Computed values

TiNbCu₂Si₄ (space group #99)
functional: r2SCAN
Si 3p PDOS per atom integrated over occupied states: 2.9
occupied Si 3p band center relative to the Fermi level: -3.90 eV